Calculated properties

We ran r2SCAN on Nb4CoPtAl6 (P-3m1) (-1.6% biaxial strain in the (0001) plane) and found that its εzz (z normal to the (0001) plane) is 1.160 %.

When MnPtNi2 (No. 123) (on the lattice of MnPtPd2) is calculated with HSE06, the magnetization M is 1.63 μB per atom.

When HfSnS4 (No. 164) is calculated with TASK, the average electron effective mass is 0.66 m_e.

We ran PBEsol on CaZnBiSb (No. 139) (+1% biaxial strain in the (100) plane) and found that its average DOS within approximately ±0.2 eV of the Fermi level is 0.208 states/eV per atom, its strain energy per atom is 0.593 meV atom⁻¹ and its average in-plane stress (tensile positive) is 0.482 GPa.

We ran HSE06 on Y4Li4Se3STe4 (No. 6) and found that its average Li-site bond length (7 nearest neighbors) is 3.002 Å.

When Sb4SeTe5 (Imm2) is calculated with LDA, the average DOS within approximately ±0.2 eV of the Fermi level is 0.634 states/eV per atom.

When Cs3RbNa2BiAs (No. 156) is calculated with HSE06 (remark: doubtful: it includes the strain energy of another functional's geometry), the E_form is -0.38 eV/atom.

We ran MS2 on MnPtSe4 (No. 12) (remark: doubtful: it includes the strain energy of another functional's geometry) and found that its E_form is -0.45 eV/atom.

We ran vdW-DF2 on YNi3B2 (No. 191) and found that its E_form is -0.38 eV/atom.

We ran r2SCAN on Sr2Fe2BiSbN (No. 8) (on the lattice of Sr2Fe2BiAsN) and found that its magnetization M is 0.03 μB per atom.

We ran PBEsol+DMFT on Ti2Co5NiAl4 (No. 139) and found that its calculated Eg is 0.00 eV.

We ran PET-OMat-S+D3(BJ) (machine-learned potential) on BiTe2Cl4 (P-1) (remark: without LO-TO splitting) and found that its highest phonon wavenumber at q = 0 (without LO–TO splitting) is 254 cm-1.

We ran WC on Te (P3121) (+5.4% shear strain between [11-20] and [1-100]) and found that its strain energy per atom is 6.181 meV atom⁻¹ and its shear stress τ is 1.141 GPa.

When Co3Pt (No. 139) (-4.5% uniaxial strain along [001], other dimensions held) is calculated with PBEsol, the average DOS within approximately ±0.2 eV of the Fermi level is 1.132 states/eV per atom, the electron spin polarization in an energy window around EF is -55.01 %, the highest spin moment of any atom is 1.692 μB, the magneto-crystalline anisotropy energy per atom (positive values indicate an easy axis) is 0.108 meV atom⁻¹, the uniaxial magnetocrystalline anisotropy constant Ku (positive for easy axis) is 1.552 MJ/m³ and the orbital contribution to the magnetic moment of the most magnetic element is 0.057 μB. Measurements on unstrained Co3Pt (phase not stated) find a magnetic anisotropy constant of 2 MJ/m³ (K1).

We ran LDA on C2N2Se (Pbca) and found that its calculated lowest direct bandgap is 3.302 eV.

When tetragonal barium metatitanate (No. 99) is calculated with PBEsol+U, the calculated Eg is 2.16 eV. When it is measured, the band gap is 3.25 eV.